DFT results

We ran r2SCAN+U on MnF2·H2O [Amm2] and found that its theoretical lowest direct bandgap is 3.94 eV. When PbCdSe₂ [P6₃mc] is calculated with r2SCAN+rVV10, the enthalpy of formation is -0.7 eV atom⁻¹. When A15 Ti₃Pd is calculated with r²SCAN, the theoretical band gap Eg is 0.0 eV. We ran r2SCAN+rVV10 on ThCr2Si2-type BaPd2As2 [I4/mmm] and found that its density ρ is 7.94 g/cm³, its ΔE vs. competing phases is 25 meV per atom, its E_coh is 4.29 eV atom⁻¹ and its electronic density of states at the Fermi level N(EF) is 0.42 per eV per atom.